First-principles data

| crystal | space group | system | theory | remark | substitution energy E_sub [eV] |
|---|---|---|---|---|---|
| L11 PtCu | R-3m, No. 166 | Sn_Pt, 1 of 16 replaced | MS0 | doubtful: it includes the strain energy of another functional's geometry | 0.09 |
| triclinic ordered Ga0.75Al0.25As0.25Sb0.75 | P1, No. 1 | Te_Sb (site 2 of 3), 1 of 12 replaced | DFT-LDA | doubtful: it includes the strain energy of another functional's geometry | 0.20 |
| tetragonal ordered CuIn0.5Ga0.5Te2 | I-42m, No. 121 | Al_In, 1 of 4 replaced | DFT (r2SCAN) | - | -0.14 |
| rhombohedral GeSi8C | R3m, No. 160 | Pb_Si (site 1 of 8), 1 of 32 replaced | DFT (PBEsol) | - | 1.79 |
| Ga2Se2Te | I41md | Al substituting for Ga, 1 in 12 | DFT (r2SCAN) | - | -0.64 |
| trigonal Ti3NbZn8 | P3m1, No. 156 | Ag_Zn (site 1 of 4), 1 of 24 replaced | r²SCAN+rVV10 | doubtful: it includes the strain energy of another functional's geometry | 0.71 |
| trigonal HfMoAs | P31m, No. 157 | Ga_As (9-fold site), 1 of 9 replaced | DFT (PBEsol) | - | 1.30 |
| orthorhombic H2MoO3Cl2 | Pmn2_1, No. 31 | Nb_Mo, 1 of 4 replaced | r²SCAN+rVV10 | doubtful: it includes the strain energy of another functional's geometry | -0.35 |
| In3Ga2P2As3 | Cm | C substituting for P (next to 2 Ga and 2 In), 1 in 6 | hybrid DFT (HSE06) | - | 3.61 |
| NbW2S3Te3 | Cm | As substituting for S (site 2 of 3), 1 in 9 | r²SCAN+rVV10+SOC | doubtful: it includes the strain energy of another functional's geometry | 1.80 |
| SrHfCu4Al2 | P-6m2 | Zn substituting for Cu (7-fold site), 1 in 16 | DFT (r2SCAN) | - | -0.10 |
| trigonal Mg3Pb3P2TeO14 | P321, No. 150 | As_P, 1 of 4 replaced | DFT (PBEsol) | - | 3.93 |
| TiSi2 | P3212 | Ca substituting for Ti, 1 in 9 | DFT (r2SCAN) | - | 3.53 |
| y-YPS | - | S_O (site 5 of 5), 1 of 28 replaced | MACE-MPA-0 (machine-learned potential) | - | 3.84 |
| tetragonal V2MoSi | P4_2/mmc, No. 131 | Cr_V, 1 of 16 replaced | hybrid DFT (HSE06) | doubtful: it includes the strain energy of another functional's geometry | 1.39 |
| monoclinic Sc6InAl5 | C2/m, No. 12 | Cd_Al (site 3 of 3), 1 of 10 replaced | DFT-LDA | doubtful: it includes the strain energy of another functional's geometry | 0.22 |
| ZnTe | P6422 | Sn substituting for Zn, 1 in 12 | hybrid DFT (HSE06) | - | 1.26 |
| trigonal Zr3RuZn2 | P-3m1, No. 164 | Hg_Zn, 1 of 12 replaced | r²SCAN+rVV10 | - | 0.48 |
| trigonal In2Ga4AsSb5 | P3m1, No. 156 | Bi_Sb (site 3 of 5), 1 of 15 replaced | r²SCAN+D3(BJ)-ATM | - | 0.50 |
| tetragonal ordered CuGa0.5Al0.5Te2 | I-4, No. 82 | Sn_Al, 1 of 4 replaced | DFT (r2SCAN) | - | 1.63 |
| rhombohedral BaPdZn2 | R3m, No. 160 | Hg_Zn (site 2 of 2), 1 of 16 replaced | r²SCAN+SOC | - | -0.21 |
| SnGe5Si2 | Pmm2 | In substituting for Sn, 1 in 4 | MS0 | doubtful: it includes the strain energy of another functional's geometry | 0.66 |
| cubic V3Ga2C | P4_132, No. 213 | Al_Ga, 1 of 8 replaced | DFT (r2SCAN) | - | -0.14 |
| monoclinic ZrPt3S3Se5 | Pm, No. 6 | P_S (next to 2 Pt and 1 Zr), 1 of 6 replaced | rVV10 | - | 1.26 |
| cotunnite hafnium(IV) oxide | Pnma, No. 62 | Lu_Hf, 1 of 8 replaced | DFT (PBEsol) | doubtful: two programs disagree under PBEsol | 2.26 |
| tetragonal Pd6CuBi | P4/mmm, No. 123 | Sb_Bi, 1 of 4 replaced | rev-vdW-DF2 | doubtful: it includes the strain energy of another functional's geometry | -0.48 |
| monoclinic ordered AgAlS0.5Te1.5 | C2, No. 5 | Br_S, 1 of 4 replaced | DFT (r2SCAN) | - | 1.95 |
| monoclinic TiVCl6 | C2/m, No. 12 | Cd_V, 1 of 4 replaced | vdW-DF-cx | doubtful: it includes the strain energy of another functional's geometry | 1.17 |
| tetragonal Ti3Ru2Cu | P4/mmm, No. 123 | Au_Cu, 1 of 4 replaced | PET-OMat-S (machine-learned potential) | - | -0.40 |
| triclinic KGeTaS5 | P-1, No. 2 | Hf_Ta, 1 of 6 replaced | SevenNet-0 (machine-learned potential) | - | -1.12 |
| La2RhPt3Si4 | C222 | Sr substituting for La, 1 in 6 | optPBE-vdW | doubtful: it includes the strain energy of another functional's geometry | 0.90 |
| rhombohedral SnSb2Te4 | R-3m, No. 166 | W_Sb, 1 of 8 replaced | DFT (PBEsol) | doubtful: it includes the strain energy of another functional's geometry | 2.27 |